r2SCAN molecular dynamics run on bare amorphous InGaZnO4, recoil ejection of O from the surface, kick along the outward normal to the O atom, which has 1 O-In and 1 O-Ga bonds to the surface and is outermost, 1.16 nm² cell at 0 K, one trajectory after a recoil of 6.035 eV (remark: a learned potential made the glass) finished: potential energy gain after 6.61 fs = 1.65 eV, potential energy gain after 15.31 fs = 4.08 eV, potential energy gain after 27.83 fs = 4.75 eV, potential energy gain after 44.16 fs = 5.13 eV, potential energy gain after 62.16 fs = 5.37 eV